Simulation summary

* Au2Pt (space group I4/mmm, #139), neutral gold self-interstitial, 27-site supercell: optB86b-vdW (remark: doubtful) density of states within about 0.4 eV of the Fermi level 0.584 states/eV per atom
* W4GeSi7 (space group P4mm): r2SCAN+SOC density of states within about 0.4 eV of the Fermi level 0.116 states/eV per atom
* ordered Si0.5Ge0.25Sn0.25 (space group R-3m, #166), antimony on the silicon site (next to 3 Ge and 1 Sn), 1 of 16 replaced: optB88-vdW density of states within about 0.4 eV of the Fermi level 0.171 states/eV per atom
* Au2CaGaGe (space group P4/nmm, #129), neutral germanium vacancy, 30-site supercell: r2SCAN+SOC density of states within about 0.4 eV of the Fermi level 0.403 states/eV per atom